Computed values

1. RhPt5Ge2 (Cm): DFT-r2SCAN volume 15.1 Å³/atom
2. Cu6PtO8 (Immm): r2SCAN+U formation energy per atom -0.72 eV per atom
3. K2Pt (I4/mcm): DFT-r2SCAN formation energy per atom -0.01 eV per atom
4. ordered Mg0.8Cd0.2O (I4/m): DFT-HSE06 calculated energy band gap 4.00 eV
5. Zr2SnN(0001) (P6_3/mmc): PET-MAD, on structures that it relaxed and DFT didn't (remark: on the Zr side of (0001), with the saddle 0.43 eV below the gas) Ea(H2O(g) dissociative adsorption, MLIP//MLIP) 0.00 eV
6. ScHf2ZrC2N2 (R-3m): DFT-r2SCAN volume 12.2 Å³/atom
7. TaW2Co2NiB3 (Pnma): DFT-r2SCAN calculated energy band gap 0.00 eV
8. C16 Zr2Ni(001), nonmagnetic calculation: DFT-r2SCAN surface energy per unit area 1.97 J m-2